Calculated properties

compound, space group, system, method, remark, result
lithium niobium oxide Li3NbO4, I4/mmm, -, GGA-PBEsol, without LO-TO splitting, top zone-centre optical mode 683 cm⁻¹
intermetallic Mg3ZrIr4, P4/mmm, constrained to the Mg3TaIr4 lattice, GGA-PBEsol, -, 300 K lattice-scattering resistivity in the basal plane 4.691 μΩ cm; phonon-limited resistivity along the c axis at 300 K 3.973 μΩ cm; total EPC strength λ 0.147; electron mean free path λ (300 K) 26.50 nm
iron gallium telluride FeGa2Te4, P-42m, -, PBEsol+DMFT, not the ground state, calculated band gap 0.00 eV
LuYLi2SeS3, Pm, -, GGA-PBEsol, doubtful, m_e* 0.42 mₑ